Computed values

Calculations on V4Pd5Pt3 (C2) with r2SCAN yield a mean distance between the vanadium site and the 12 closest atoms of 2.716 Å.